Simulation summary

With r2SCAN+rVV10, we obtain for the (111) surface of Ni2As in Fm-3m (9.3 Å film) a density of states within about 0.2 eV of the Fermi level of 0.763 states/eV per atom.
With DFT-HSE06, we obtain for the (100) surface of ScCoBN in P4/nmm (8.2 Å film) a density of states within about 0.2 eV of the Fermi level of 0.185 states/eV per atom.
Calculations on InBP$_2$ in P3m1, trigonal with rMS-RPBEl yield a density of states within about 0.2 eV of the Fermi level of 0.094 states/eV per atom.
With HSE12s, we obtain for the (11-20) surface of Ti3WRu4 in R-3m (10.8 Å film) a density of states within about 0.2 eV of the Fermi level of 0.420 states/eV per atom.
With GAM, we obtain for the (100) surface of CePtSi in I41md (6.1 Å film) a density of states within about 0.2 eV of the Fermi level of 5.221 states/eV per atom.
With DFT-HSE06, we obtain for the (001) face of Mg-In-Ga compound MgIn$_4$Ga$_4$ in I4/mmm, tetragonal (t$_{film}$ = 9.4 Å) (remark: doubtful) a density of states within about 0.2 eV of the Fermi level of 0.286 states/eV per atom.
With vdW-DF2, we obtain for the (101) face of Sc-Ru-In compound Sc$_5$Ru$_4$In in P4/mmm, tetragonal (t$_{film}$ = 6.3 Å) (remark: doubtful) a density of states within about 0.2 eV of the Fermi level of 0.758 states/eV per atom.
Calculations on the (100) face of Ni-Cu-Al compound NiCu$_2$Al in I-4m2, tetragonal (t$_{film}$ = 9.1 Å) with DFT-HSE06 yield a density of states within about 0.2 eV of the Fermi level of 0.334 states/eV per atom.
With BEEF-vdW, we obtain for the (100) face of Fe-Co-Pt compound FeCo$_2$Pt in I-4m2, tetragonal (t$_{film}$ = 7.2 Å) a density of states within about 0.2 eV of the Fermi level of 1.067 states/eV per atom, a spin polarisation near the Fermi level of -66.60 % and a largest spin moment on one atom of 3.010 μB.
Calculations on the (001) face of Mn-Co-Pt-Ni compound MnCoPt$_2$Ni$_2$ in P2/m, monoclinic (t$_{film}$ = 6.3 Å) with BEEF-vdW yield a density of states within about 0.2 eV of the Fermi level of 0.711 states/eV per atom, a spin polarisation near the Fermi level of -25.52 % and a largest spin moment on one atom of 3.601 μB.
With vdW-DF, we obtain for SrAu6Si in R-3m a density of states within about 0.2 eV of the Fermi level of 0.328 states/eV per atom.
Calculations on the (110) face of full-Heusler VRu$_2$Ga (t$_{film}$ = 4.2 Å) with r2SCAN+SOC yield a density of states within about 0.2 eV of the Fermi level of 0.806 states/eV per atom.